First-principles data

crystal & space group & case & experimental value & functional & result \\
\hline
CsK2At3 & P-3m1 & - & - & PET-MAD-S 1.6 (machine-learned potential) & volume per atom 54.2 Å3/atom \\
Sc2TaAsO8 & Cmmm & - & - & DFT-HSE06 & volume per atom 11.1 Å3/atom \\
VPd2Pt & P4/mmm & -2.4% biaxial strain in the (100) plane, other dimensions held & - & DFT-HSE06 & DOS within ~0.2 eV of EF 0.361 states/eV per atom; DOS spin polarization near EF 35.22 %; largest local magnetic moment (spin contribution) 1.615 μ_B; E_strained − E_unstrained 24.95 meV per atom; avg. in-plane stress (+ = tension) -12.13 GPa \\
ordered CSi1.5Ge2.5 & R3m & - & - & DFT-HSE06 & calculated E_gap 0.00 eV \\
Cu3C & P6322 & - & - & MACE-MPA-0 (machine-learned potential) & volume per atom 11.2 Å3/atom \\
ordered GaP0.75As0.25 & Pmm2 & - & - & AK13 & calculated min. direct gap 2.413 eV \\
Ba3Sc4O9 & R-3m & - & - & rigid-ion Morse (force field) & c44 45.67 GPa; polycrystalline Poisson's ratio ν (Hill average) 0.288; longitudinal acoustic velocity (polycrystalline average) 6.420 km s⁻¹; aggregate shear-wave velocity VS 3.502 km s⁻¹; Debye temperature from elastic constants 476.0 K \\
InGaTe2 & P3m1 & +2.4% biaxial strain in the (0001) plane & - & rVV10 & E_strained − E_unstrained 7.363 meV per atom; avg. in-plane stress (+ = tension) 1.381 GPa \\
delafossite AgAlO2 & R-3m & +1% biaxial strain in the (0001) plane & unstrained AgAlO2 (R-3m): a = 2.89, c = 18.27 Å & DFT-r2SCAN & unit cell dimension a 2.908 Å; lattice constant c 18.33 Å; crystal density 6.191 g cm⁻³; avg. NN distance rNN 1.973 Å; distance from oxygen to the closest atom in its first coordination shell 1.927 Å; longest O bond length in the first coordination shell 2.109 Å \\
LuIn3O4F4 & P1 & - & - & DFT-r2SCAN & CBM effective mass 0.33 mₑ \\
Sc4Nb4Sn3Ge & I4mm & - & - & DFT-r2SCAN & crystal density 6.467 g cm⁻³; avg. NN distance rNN 2.869 Å; unit cell dimension a 5.726 Å; lattice constant c 15.35 Å; average distance between Ge and its 9 nearest neighbours 2.874 Å; average distance between Sn and its 9 nearest neighbours 2.927 Å \\
HfGeTe & P4/nmm & - & - & DFT-PBEsol & DOS within ~0.2 eV of EF 0.207 states/eV per atom \\
Mn2NiPt9 & P-3m1 & +2.4% biaxial strain in the (0001) plane, other dimensions held & - & PET-OMat-S (machine-learned potential) & lowest optical phonon frequency at Γ (imaginary shown as negative) 63.39 cm⁻¹ \\
Cu10InSn & C2/m & -0.8% biaxial strain in the (010) plane & - & DFT-r2SCAN & lowest optical phonon frequency at Γ (imaginary shown as negative) 44.95 cm⁻¹ \\
MoPt2-type WPt2 & - & +1% biaxial strain in the (001) plane & - & PBEsol+SOC & DOS within ~0.2 eV of EF 0.570 states/eV per atom; average vF 5.189 10⁵ m/s \\
Ta2NbPt & Fm-3m & - & - & DFT-r2SCAN & crystal density 15.85 g cm⁻³; avg. NN distance rNN 2.807 Å; unit cell dimension a 6.482 Å; mean bond length between the Pt site and its 8 nearest neighbours 2.807 Å \\